{"formula": "Sr-Sn co-doped wurtzite AlN with 4.17% Sr and 4.17% Sn on the cation sites", "case": "unstressed, disorder represented by a single Al44Sr2Sn2N48 quasirandom cell", "xc": "DFT-PBEsol", "remark": "the same calculation in r2SCAN+rVV10 missed its lab check", "optical dielectric constant normal to the c-axis": 4.82, "ε∞ (E ∥ c)": 5.02}
{"formula": "clean Rh(111)", "case": "surface Rh atom (bonded to 9 Rh, and to C of the adsorbate; 0.1 Å above the adsorbate-free surface's top heavy atom; one of 2 alike) beside reacted CH2 (split into CH (on Rh) and H (on Rh)), at a coverage of 1.01/nm²", "xc": "r2SCAN ΔSCF on r2SCAN+rVV10 geometries", "remark": "other products may be lower", "Rh 3d5/2 core-level binding energy relative to EF (calibrated against one experimental peak) [eV]": 307.12, "EB(Rh 3d5/2) − EB(substrate Rh 3d5/2) [eV]": -0.10, "Rh 3d5/2 BE shift from the substrate line (initial-state part only) [eV]": -0.27, "final-state contribution to the Rh 3d5/2 core-level shift relative to the substrate peak [eV]": 0.17}
{"formula": "bare monoclinic WO3(001)", "case": "ordered monolayer of the phosphonic acid C12H24F3O3P (R-PO(OH)2 → RPO3H* + H*, R = 12,12,12-trifluorododecyl, H* on a surface anion), 1.84 molecules per nm², 1 per cell", "xc": "rev-vdW-DF2", "remark": "not checked against measurements; protons moved, so the layer isn't quite the equation's product", "ΔE_rxn per molecule (vs uncoated surface + gas, negative if favourable) [eV]": -2.88, "reaction energy per unit area relative to the uncoated surface and gas-phase molecules (negative = favorable) [eV/nm²]": -5.3}
{"formula": "polar orthorhombic (Pca21) Hf0.5Zr0.5O2 with Ge on 6.25% of the cation sites and uncompensated vacancies on 1.56% of the O sites", "case": "stress-free, one quasi-random Hf15Zr15Ge2O63 cell, single domain, axis 1 the long one and 3 along the polarization as counted from fluorite", "xc": "DFT-r2SCAN", "remark": "not checked against measurements", "e33 [C/m²]": -1.49, "e31 [C/m²]": -1.92, "e32 [C/m²]": -1.59, "e15 [C/m²]": -0.49, "e24 [C/m²]": 0.77}
{"formula": "second transition state in the aqueous cleavage of the Si-Si bond of Si(OH)3-SiH3 (a cluster model of silicon) by water (helped by H3PO4)", "case": "3 further explicit waters, etchant at 1 mol/L, associative path; at this point: Si-Si breaks and 3 H transfers", "xc": "ωB97M-V/SMD//B3LYP-D4", "Si-Si Wiberg bond order (bond to the leaving group)": 0.25, "IAO atomic charge at the Si centre [e]": 1.86, "IAO atomic charge on the departing Si atom [e]": -0.25}
{"formula": "fluorinated rutile SnO2(110) (9.3 F/nm²)", "case": "reaction Sn* + 4 F* + Hhfac(g) → Sn vacancy + SnF3(hfac)(g) + HF(g) at a top Sn atom (originally bonded to 5 O and 1 F), lateral cell area of 1.29 nm²", "xc": "r2SCAN+rVV10", "remark": "this method missed its lab check on which materials etch; sensitive to the slab's thickness", "ΔE_rxn per atom removed (overall reaction) [eV]": 5.73}
{"formula": "cubic W", "sg": "Im-3m", "case": "freestanding NW (wire axis ∥ [100], D = 0.44 nm), periodic cell containing 3 atoms", "xc": "DFT-r2SCAN", "remark": "this method missed its lab check on elements' work functions; magnetic here, unlike the bulk, perhaps spuriously", "work function Φ [eV]": 3.99}
{"formula": "gaseous Rh(C6H10O)(C5H5) (C6H10O has SMILES C=CCOCC=C)", "case": "from the crystal with space group P21/c, 4 formula units per primitive cell, hypothetical packing copied from the Co analogue", "xc": "rev-vdW-DF2", "electric dipole moment [D]": 2.05, "average rhodium–carbon bond length [angstrom]": 2.197}
{"formula": "a-Al2O3 (7.2 OH/nm²)", "case": "MoO2Cl2 adsorbed on a full inhibitor layer of methanethiol (bound by MeSH + OH* → CH3S* + H2O; 4.5 per nm²), surface cell area 1.11 nm², p = 10 Pa", "xc": "transition-state theory on HSE06-D3(BJ)//r2SCAN+rVV10", "remark": "not checked against measurements; one patch of a glass that a learned potential made; the slab has a lower form; with estimated vibrations", "log10 of the equilibrium fractional coverage by the intact molecule at 400 °C, ignoring reactions": -3.7}
{"formula": "gas-phase reaction Sb(NEt2)3 → Sb(NHEt)(NEt2)2 + C2H4", "xc": "transition-state theory on r2SCAN-D4//PBE0-D3(BJ)", "remark": "not checked against measurements", "log10[k∞(200 °C)/s⁻¹]": -14.2, "log10[k∞(300 °C)/s⁻¹]": -9.4, "log10[k∞(400 °C)/s⁻¹]": -6.0}
{"formula": "reaction Cu(dmap)2* → Cu(dmap)* + dmap* on Al-terminated θ-CuAl2(001) precovered with 1.6 dmap per nm²", "case": "1.83 nm² cell, dmap: 1-dimethylamino-2-propoxide", "xc": "optB88-vdW//rev-vdW-DF2", "remark": "the same calculation in rev-vdW-DF2 missed its lab check on clean surfaces' barriers; the layer rearranges into a higher form than its reference, and a lower one may exist; the surface itself rearranges; the barrier may be far too high, as the top wasn't joined to the reactant; no saddle, as the path falls straight to the products", "top of the proposed energy profile, referenced to the adsorbed reactant [eV]": 0.73}
{"formula": "gas-phase reaction TiBr4 + SiH4 → TiHBr3 + SiH3Br", "xc": "ωB97M-V//PBE0-D3(BJ)", "remark": "not checked against measurements", "one-step activation enthalpy at 298 K relative to the separated reactants [kJ mol⁻¹]": 123.2, "single-step activation free energy from separated reactants at 298 K and 1 bar [kJ mol⁻¹]": 160, "single-step activation free energy from separated reactants at 500 K and 1 bar [kJ mol⁻¹]": 186, "single-step activation free energy from separated reactants at 700 K and 1 bar [kJ mol⁻¹]": 213}
{"formula": "perovskite CaTiO3", "case": "(001) film at 0% biaxial strain, space group Pnma, pseudocubic axes a ≤ b", "xc": "PBEsol on r2SCAN+rVV10 geometries", "remark": "not checked against measurements", "mean O Born charge Z* parallel to a [e]": -3.14, "mean O BEC along b [e]": -3.14, "avg. O Born effective charge (BEC, cc component) [e]": -3.14}
{"formula": "amorphous In-Zn oxide (In:Zn = 1:3)", "case": "O atom (bonded to 2 In and 2 Zn; 2.84 Å from the defect) at interstitial H (charge +1; as a hydroxyl; nearest metals Zn at 2.1 Å, Zn at 2.4 Å, In at 2.6 Å, In at 2.7 Å and Zn at 2.7 Å)", "xc": "HSE06 on r2SCAN geometries", "remark": "such values missed their lab check; a learned potential made the glass; includes a lasting rearrangement of the glass; the sign means little, as η is near 1", "nuclear quadrupole coupling constant C_Q of ¹⁷O [MHz]": 1.57}
{"formula": "amorphous oxide with a metal composition of In:Ga:Zn = 10:1:1", "case": "In atom (bonded to 5 O; 3.97 Å from the defect) at interstitial H (charge -1; as a hydroxyl; nearest metals In at 2.4 Å, In at 2.5 Å, In at 2.6 Å, In at 2.7 Å and In at 2.9 Å)", "xc": "DFT-r2SCAN", "remark": "such values missed their lab check, which had only other elements; a learned potential made the glass; the structure isn't a minimum in HSE06; it may ionize in a larger cell; metals trap two of the electrons, and in HSE06 such forms are almost never as stable as charge +1; includes a lasting rearrangement of the glass", "¹¹⁵In NMR quadrupolar coupling parameter C_Q [MHz]": -153, "quadrupole asymmetry parameter η": 0.75}
{"formula": "densified amorphous SiO2 network", "case": "one Xe atom, at rest in the lowest-energy site of one cell, centered 2.69 Å from the nearest atom of the pristine glass, shortest contact Xe–O 3.01 Å", "xc": "r2SCAN+rVV10", "remark": "the glass is a bond-switching model", "Xe Bader charge [e]": 0.06, "maximum displacement d_max of any glass atom [angstrom]": 0.38, "ΔE_strain of the amorphous host [eV]": 0.35}